trigonal Ga6Al2N7P in P3m1, arsenic atom occupying a nitrogen lattice site (site 3 of 7), 3.57% As doping by r2SCAN+SOC => near-Fermi-level density of states (DOS, window half-width ≈ 0.4 eV) 0.036 states/eV per atom
monoclinic WSi5C6 in P2, phosphorus atom occupying a carbon lattice site (next to 3 Si and 1 W), 1 out of 12 by HSE06 => energy of substitution 0.72 eV
Mn4ZnGaC2 in P-6m2, (11-20) surface, 4.3 Å film by GGA-PBEsol => theoretical electronic band gap 0.00 eV
trigonal Hf3ZrC2Sn2 (11-20) surface in P3m1, slab thickness = 5.0 Å by HSE06 (remark: doubtful: it includes the strain energy of another functional's geometry) => surface formation energy 2.16 J m⁻²
trigonal La2Pd6Zn (10-10) surface in P-3m1, slab thickness = 9.9 Å by GGA-PBEsol => surface formation energy 1.48 J m⁻²
orthorhombic Np (neptunium) in Pnma, (001) face, slab thickness = 3.5 Å by GGA-PBEsol => surface formation energy 2.79 J m⁻²
La2HfRh4Ge3 in P-4m2, neutral Ge vacancy (4-fold site), 30-atom cell by r²SCAN => near-Fermi-level density of states (DOS, window half-width ≈ 0.4 eV) 0.518 states/eV per atom
BaPd4SnP2 in P4/mmm, neutral P-on-Sn antisite, 32-atom cell, from the pure elements by r²SCAN => formation energy 0.47 eV
monoclinic TiTa2VSi8 in C2, neutral titanium-on-silicon antisite (next to 2 Si, 4 Ta and 2 V), 36-atom supercell, referenced to the pure elements by r²SCAN => formation energy -0.26 eV
tetragonal RuCo3Si4 in P4/mmm, neutral missing silicon atom, supercell of 32 atoms by GGA-PBEsol (remark: doubtful: the result may have an error that comes from the set-up or the analysis) => mean radial displacement of the defect's first coordination shell (positive outward) 0.003 angstrom
ScNi3Ga2 in P63/mmc by GGA-PBEsol => compression modulus 150 GPa
NiCu in Pnma, (100) surface, 7.0 Å film by GGA-PBEsol => near-Fermi-level density of states (DOS, window half-width ≈ 0.2 eV) 1.246 states/eV per atom, spin polarisation near the Fermi level -65.37 %, maximum local spin moment 0.590 μ_B